formula	space group	functional	elastic constant (C11) [GPa]	elastic constant (C12) [GPa]	elastic constant (C13) [GPa]	elastic constant (C33) [GPa]	elastic constant (C44) [GPa]	elastic constant (C66) [GPa]
ordered Sr0.5Ca0.5CrO4	I-4m2, tetragonal	r²SCAN	135	19.0	42.5	185	29.7	3.8